Simulation summary

Boltzmann equation in r²SCAN+U, with Mn's mass set to 24 predicts that MnTiO$_{3}$-II (temperature: 300, mass of: Mn, mass: 24.0) (remark: without scattering by spins) has an average lattice thermal conductivity at 300 K (BTE, r2SCAN+U) with the atomic mass of one element changed of 8.69 W/mK, a phonon thermal conductivity κ$_{ph}$ in the best heat-conducting direction at 300 K with the mass of one atomic species altered (Boltzmann transport, r2SCAN with a Hubbard U correction) of 8.90 W/mK, a κ$_{lat}$ along the lowest-conductivity axis (T = 300 K, BTE, r²SCAN+U, mass of one atomic species changed) of 8.27 W/mK, a κ$_{L}$,max/κ$_{L}$,min at 300 K with the mass of one element modified (r²SCAN+U, BTE) of 1.08, an average isotopically pure lattice thermal conductivity at 300 K (BTE, r2SCAN+U, atomic mass of one element modified) of 8.72 W/mK and an a-axis lattice thermal conductivity at 300 K (BTE, r2SCAN+U, atomic mass of one element modified) of 8.90 W/mK. Boltzmann equation in r²SCAN+U, with Al's mass set to 110.4 predicts that LiNi$_{3}$AlO$_{5}$ in #12 (temperature: 300, mass of: Al, mass: 110.4) (remark: without scattering by spins) has an average lattice thermal conductivity at 300 K (BTE, r2SCAN+U) with the atomic mass of one element changed of 10.14 W/mK, a phonon thermal conductivity κ$_{ph}$ in the best heat-conducting direction at 300 K with the mass of one atomic species altered (Boltzmann transport, r2SCAN with a Hubbard U correction) of 12.02 W/mK, a κ$_{lat}$ along the lowest-conductivity axis (T = 300 K, BTE, r²SCAN+U, mass of one atomic species changed) of 8.50 W/mK, a κ$_{L}$,max/κ$_{L}$,min at 300 K with the mass of one element modified (r²SCAN+U, BTE) of 1.41, an average isotopically pure lattice thermal conductivity at 300 K (BTE, r2SCAN+U, atomic mass of one element modified) of 10.21 W/mK and an a-axis lattice thermal conductivity at 300 K (BTE, r2SCAN+U, atomic mass of one element modified) of 11.99 W/mK. Boltzmann equation in r²SCAN+U, with Sb's mass set to 192.2 predicts that FeSbO$_{4}$ in #109 (temperature: 300, mass of: Sb, mass: 192.2) (remark: without scattering by spins) has an average lattice thermal conductivity at 300 K (BTE, r2SCAN+U) with the atomic mass of one element changed of 20.39 W/mK, a phonon thermal conductivity κ$_{ph}$ in the best heat-conducting direction at 300 K with the mass of one atomic species altered (Boltzmann transport, r2SCAN with a Hubbard U correction) of 22.23 W/mK, a κ$_{lat}$ along the lowest-conductivity axis (T = 300 K, BTE, r²SCAN+U, mass of one atomic species changed) of 19.48 W/mK, a κ$_{L}$,max/κ$_{L}$,min at 300 K with the mass of one element modified (r²SCAN+U, BTE) of 1.14, an average isotopically pure lattice thermal conductivity at 300 K (BTE, r2SCAN+U, atomic mass of one element modified) of 20.54 W/mK and an a-axis lattice thermal conductivity at 300 K (BTE, r2SCAN+U, atomic mass of one element modified) of 19.48 W/mK. Boltzmann equation in r²SCAN+U, with Cu's mass set to 300 predicts that Sr$_{3}$CuMnO$_{6}$ in #15 (temperature: 300, grain: 50, mass of: Cu, mass: 300.0) (remark: without scattering by spins) has an average lattice thermal conductivity at 300 K (BTE, r2SCAN+U) with the atomic mass of one element changed of 4.04 W/mK, a phonon thermal conductivity κ$_{ph}$ in the best heat-conducting direction at 300 K with the mass of one atomic species altered (Boltzmann transport, r2SCAN with a Hubbard U correction) of 5.40 W/mK, a κ$_{lat}$ along the lowest-conductivity axis (T = 300 K, BTE, r²SCAN+U, mass of one atomic species changed) of 3.00 W/mK, a κ$_{L}$,max/κ$_{L}$,min at 300 K with the mass of one element modified (r²SCAN+U, BTE) of 1.80, an average isotopically pure lattice thermal conductivity at 300 K (BTE, r2SCAN+U, atomic mass of one element modified) of 4.10 W/mK and an a-axis lattice thermal conductivity at 300 K (BTE, r2SCAN+U, atomic mass of one element modified) of 4.54 W/mK. Boltzmann equation in r²SCAN+U+rVV10, with Ir's mass set to 117 gives FeIrBr$_{6}$ in #5 (temperature: 300, mass of: Ir, mass: 117.0) (remark: without scattering by spins) an average lattice thermal conductivity at 300 K (BTE, r2SCAN+U) with the atomic mass of one element changed of 2.91 W/mK, a phonon thermal conductivity κ$_{ph}$ in the best heat-conducting direction at 300 K with the mass of one atomic species altered (Boltzmann transport, r2SCAN with a Hubbard U correction) of 4.01 W/mK, a κ$_{lat}$ along the lowest-conductivity axis (T = 300 K, BTE, r²SCAN+U, mass of one atomic species changed) of 0.84 W/mK, a κ$_{L}$,max/κ$_{L}$,min at 300 K with the mass of one element modified (r²SCAN+U, BTE) of 4.78, an average isotopically pure lattice thermal conductivity at 300 K (BTE, r2SCAN+U, atomic mass of one element modified) of 2.93 W/mK and an a-axis lattice thermal conductivity at 300 K (BTE, r2SCAN+U, atomic mass of one element modified) of 4.01 W/mK. Boltzmann equation in r²SCAN+U, with Bi's mass set to 55.8 predicts that BiFeO$_{4}$ in #109 (temperature: 300, mass of: Bi, mass: 55.8) (remark: without scattering by spins) has an average lattice thermal conductivity at 300 K (BTE, r2SCAN+U) with the atomic mass of one element changed of 13.67 W/mK, a phonon thermal conductivity κ$_{ph}$ in the best heat-conducting direction at 300 K with the mass of one atomic species altered (Boltzmann transport, r2SCAN with a Hubbard U correction) of 16.41 W/mK, a κ$_{lat}$ along the lowest-conductivity axis (T = 300 K, BTE, r²SCAN+U, mass of one atomic species changed) of 12.29 W/mK, a κ$_{L}$,max/κ$_{L}$,min at 300 K with the mass of one element modified (r²SCAN+U, BTE) of 1.33, an average isotopically pure lattice thermal conductivity at 300 K (BTE, r2SCAN+U, atomic mass of one element modified) of 13.70 W/mK and an a-axis lattice thermal conductivity at 300 K (BTE, r2SCAN+U, atomic mass of one element modified) of 12.29 W/mK. Boltzmann equation in r²SCAN+U, with Na's mass set to 133 predicts that Na$_{2}$Cu$_{5}$Si$_{4}$O$_{14}$ in #2 (temperature: 300, grain: 50, mass of: Na, mass: 133.0) (remark: without scattering by spins) has an average lattice thermal conductivity at 300 K (BTE, r2SCAN+U) with the atomic mass of one element changed of 3.47 W/mK, a phonon thermal conductivity κ$_{ph}$ in the best heat-conducting direction at 300 K with the mass of one atomic species altered (Boltzmann transport, r2SCAN with a Hubbard U correction) of 4.86 W/mK, a κ$_{lat}$ along the lowest-conductivity axis (T = 300 K, BTE, r²SCAN+U, mass of one atomic species changed) of 1.43 W/mK, a κ$_{L}$,max/κ$_{L}$,min at 300 K with the mass of one element modified (r²SCAN+U, BTE) of 3.40, an average isotopically pure lattice thermal conductivity at 300 K (BTE, r2SCAN+U, atomic mass of one element modified) of 3.48 W/mK and an a-axis lattice thermal conductivity at 300 K (BTE, r2SCAN+U, atomic mass of one element modified) of 2.98 W/mK. Boltzmann equation in r²SCAN+U, with Ga's mass set to 52 gives 3R-CuGaO$_{2}$ (temperature: 300, mass of: Ga, mass: 52.0) an average lattice thermal conductivity at 300 K (BTE, r2SCAN+U) with the atomic mass of one element changed of 32.10 W/mK, a phonon thermal conductivity κ$_{ph}$ in the best heat-conducting direction at 300 K with the mass of one atomic species altered (Boltzmann transport, r2SCAN with a Hubbard U correction) of 45.52 W/mK, a κ$_{lat}$ along the lowest-conductivity axis (T = 300 K, BTE, r²SCAN+U, mass of one atomic species changed) of 25.39 W/mK, a κ$_{L}$,max/κ$_{L}$,min at 300 K with the mass of one element modified (r²SCAN+U, BTE) of 1.79, an average isotopically pure lattice thermal conductivity at 300 K (BTE, r2SCAN+U, atomic mass of one element modified) of 32.66 W/mK and an average phonon linewidth-to-frequency ratio at 300 K from the r2SCAN+U Boltzmann transport equation with the mass of one element modified of 2.10 %. Boltzmann equation in r²SCAN+U, with Te's mass set to 179 gives GaCrTeO$_{6}$ in #102 (temperature: 300, mass of: Te, mass: 179.0) (remark: without scattering by spins) an average lattice thermal conductivity at 300 K (BTE, r2SCAN+U) with the atomic mass of one element changed of 24.60 W/mK, a phonon thermal conductivity κ$_{ph}$ in the best heat-conducting direction at 300 K with the mass of one atomic species altered (Boltzmann transport, r2SCAN with a Hubbard U correction) of 26.52 W/mK, a κ$_{lat}$ along the lowest-conductivity axis (T = 300 K, BTE, r²SCAN+U, mass of one atomic species changed) of 23.64 W/mK, a κ$_{L}$,max/κ$_{L}$,min at 300 K with the mass of one element modified (r²SCAN+U, BTE) of 1.12, an average isotopically pure lattice thermal conductivity at 300 K (BTE, r2SCAN+U, atomic mass of one element modified) of 25.48 W/mK and an a-axis lattice thermal conductivity at 300 K (BTE, r2SCAN+U, atomic mass of one element modified) of 23.64 W/mK. Boltzmann equation in r²SCAN+U, with Ga's mass set to 52 gives GaSbO$_{4}$ in #65 (temperature: 300, mass of: Ga, mass: 52.0) an average lattice thermal conductivity at 300 K (BTE, r2SCAN+U) with the atomic mass of one element changed of 34.49 W/mK, a phonon thermal conductivity κ$_{ph}$ in the best heat-conducting direction at 300 K with the mass of one atomic species altered (Boltzmann transport, r2SCAN with a Hubbard U correction) of 47.89 W/mK, a κ$_{lat}$ along the lowest-conductivity axis (T = 300 K, BTE, r²SCAN+U, mass of one atomic species changed) of 18.87 W/mK, a κ$_{L}$,max/κ$_{L}$,min at 300 K with the mass of one element modified (r²SCAN+U, BTE) of 2.54, an average isotopically pure lattice thermal conductivity at 300 K (BTE, r2SCAN+U, atomic mass of one element modified) of 34.88 W/mK and an average phonon linewidth-to-frequency ratio at 300 K from the r2SCAN+U Boltzmann transport equation with the mass of one element modified of 0.90 %. Boltzmann equation in r²SCAN+U, with Ga's mass set to 52 predicts that GaVO$_{4}$ in #63 (temperature: 300, mass of: Ga, mass: 52.0) has an average lattice thermal conductivity at 300 K (BTE, r2SCAN+U) with the atomic mass of one element changed of 13.58 W/mK, a phonon thermal conductivity κ$_{ph}$ in the best heat-conducting direction at 300 K with the mass of one atomic species altered (Boltzmann transport, r2SCAN with a Hubbard U correction) of 16.45 W/mK, a κ$_{lat}$ along the lowest-conductivity axis (T = 300 K, BTE, r²SCAN+U, mass of one atomic species changed) of 11.73 W/mK, a κ$_{L}$,max/κ$_{L}$,min at 300 K with the mass of one element modified (r²SCAN+U, BTE) of 1.40, an average isotopically pure lattice thermal conductivity at 300 K (BTE, r2SCAN+U, atomic mass of one element modified) of 13.64 W/mK and an average phonon linewidth-to-frequency ratio at 300 K from the r2SCAN+U Boltzmann transport equation with the mass of one element modified of 1.52 %. Boltzmann equation in r²SCAN+U, with Ni's mass set to 12 predicts that BaHo$_{2}$NiO$_{5}$ in #71 (temperature: 300, mass of: Ni, mass: 12.0) (remark: without scattering by spins) has an average lattice thermal conductivity at 300 K (BTE, r2SCAN+U) with the atomic mass of one element changed of 4.36 W/mK, a phonon thermal conductivity κ$_{ph}$ in the best heat-conducting direction at 300 K with the mass of one atomic species altered (Boltzmann transport, r2SCAN with a Hubbard U correction) of 6.03 W/mK, a κ$_{lat}$ along the lowest-conductivity axis (T = 300 K, BTE, r²SCAN+U, mass of one atomic species changed) of 3.20 W/mK, a κ$_{L}$,max/κ$_{L}$,min at 300 K with the mass of one element modified (r²SCAN+U, BTE) of 1.88, an average isotopically pure lattice thermal conductivity at 300 K (BTE, r2SCAN+U, atomic mass of one element modified) of 4.38 W/mK and an a-axis lattice thermal conductivity at 300 K (BTE, r2SCAN+U, atomic mass of one element modified) of 6.03 W/mK.